Q: What does GW (G0W0 from r²SCAN) give for Cu2MnSiS3Se (#8) (using the Cu2CdSiS3Se cell parameters)?
A: The calculated band gap is 1.94 eV.

Task: estimate the RPA@r²SCAN result for double perovskite Sr2AlTaO6 (Fm-3m).
Answer: energy relative to the P4/mmm (form 1) structure -49.03 meV/atom

Task: estimate the r²SCAN+D3(BJ)-ATM result for C5H4N2S2 (#11).
Answer: volume 12.0 Å³ per atom

Task: estimate the TPSS result for PbCd4S5 (#160) (remark: doubtful: it includes the strain energy of another functional's geometry).
Answer: energy of formation -0.54 eV per atom

Q: What does r²SCAN give for Pd2NiSb4 (#166)?
A: The density of states within about 0.2 eV of the Fermi level is 0.498 states/eV per atom.

Task: estimate the r²SCAN+D3(BJ) result for P8S9 (#166).
Answer: mean electron mass 0.91 electron masses

Task: estimate the G0W0+BSE result for Rb2MgIBr3 (#71).
Answer: refractive index at 589 nm with excitons 1.770

Q: What does GGA-PBEsol give for RbAgF6 (#166) (remark: doubtful)?
A: The mean electron mass is 3.08 electron masses.

Task: estimate the r²SCAN+rVV10 result for HfWSe4 (#10) (+0.75% (001) biaxial strain).
Answer: calculated band gap 0.00 eV

Q: What does DFT-LDA give for RuPd8 (I4/mmm)?
A: The net moment is 0.21 μB per atom.

Q: What does GGA-PBEsol give for MnPdN2 (I-42d)?
A: The energy of formation is 0.00 eV per atom.

Task: estimate the HSE result for Zr3PtNiCuAl3 (#174).
Answer: elastic constant C33 177.1 GPa, elastic constant C44 101.9 GPa, Poisson's ratio (Hill average) 0.300, longitudinal speed of sound in a polycrystal 5.634 km/s, transverse speed of sound in a polycrystal 3.012 km/s and elastic Debye temperature 392.1 K

Q: What does PET-OMat-S (machine-learned potential) give for Hf2ZrMo3N6 (#189)?
A: The energy of formation is -0.96 eV per atom.

Q: What does WC give for PtAg3Au3In5 (#156) (remark: doubtful: it includes the strain energy of another functional's geometry)?
A: The energy of formation is -0.01 eV per atom.

Task: estimate the GGA-PBEsol result for CuCd2InSe4 (#121).
Answer: shear modulus (Hill average) 18.39 GPa, Young's modulus (Hill average) 49.81 GPa, elastic constant C11 70.15 GPa, elastic constant C12 49.46 GPa, elastic constant C13 50.00 GPa and elastic constant C33 73.57 GPa

Task: estimate the AM05 result for Cu3In (#225).
Answer: calculated band gap 0.00 eV